| compound | symmetry | system | theory | remark | result |
|---|---|---|---|---|---|
| BiO8SSb5 | No. 1 | - | DFT (PBEsol) | - | bulk modulus K 27 GPa |
| LaNaSe4Sr2 | No. 10 | ε_biax = -1% in the (001) plane | PET-OMAD-S (machine-learned potential) | - | ΔE vs. the undeformed cell 1.087 meV per atom; average in-plane stress (tensile positive) -0.628 GPa |
| Fe3Se | No. 63 | - | r2SCAN meta-GGA | - | softest optical mode frequency at q = 0 (negative if unstable) 86.01 cm-1 |
| Hg4ZnS2Se3 | Imm2 | - | r2SCAN meta-GGA | - | softest optical mode frequency at q = 0 (negative if unstable) 14.71 cm-1 |
| Ge2HfLaPt2 | No. 164 | - | DFT (PBEsol) | - | bulk modulus K 131 GPa |
| CN3Ti2V2 | No. 65 | - | DFT (PBEsol) | - | ρ(300 K) 33.5 μΩ-cm |
| ordered LiMg0.5Zn0.5Bi | No. 115 | - | BLYP | - | bulk modulus K 27 GPa |
| CrAlS3 | Cmc21 | on the lattice of CrAlSe3 | DFT-LDA | - | max. atomic spin moment ms 2.776 μ_B |
| CaPtGeSi2 | I4mm | - | DFT (PBEsol) | - | average volume per atom 18.1 Å3/atom |
| Br6Cu2Sn | No. 148 | - | rVV10 | - | bulk modulus K 21 GPa |
| FGaS | No. 160 | under 2 GPa pressure | HSE06+D3 | - | average volume per atom 18.3 Å3/atom |
| K3SSc3Se2Te3 | No. 8 | - | DFT (PBEsol) | - | softest optical mode frequency at q = 0 (negative if unstable) 79.97 cm-1; ⟨ε∞⟩ 7.990; direction-averaged n(0) 2.827 |
| HgS2Sn | No. 156 | - | HSE06 hybrid DFT | doubtful: it relaxed to a cell whose proportions differ from the given one's by over 8% | calculated electronic band gap 0.64 eV |
| CsLi2Sb | No. 59 | - | mTASK | - | calculated Eg (direct) 3.625 eV |
| ordered In0.5Ga0.5As0.5Sb0.5 | No. 160 | - | DFT (PBEsol) | - | D(E) averaged from about 0.2 eV below to about 0.2 eV above EF 0.111 states/eV per atom |
| antiperovskite Ca3NSb | - | under 4.5 GPa pressure | DFT (PBEsol) | without LO-TO splitting | top zone-centre optical mode 360 cm-1 |